DFT results

At the DD-r2SCANH level, ICl (Cmcm) shows a computed largest gap near EF of 3.135 eV and a computed HOMO-LUMO gap of 3.135 eV. According to r²SCAN, the (101) surface of Ta8Mo (I4/mmm) (12.3 Å film) has a surface formation energy of 2.87 J m⁻².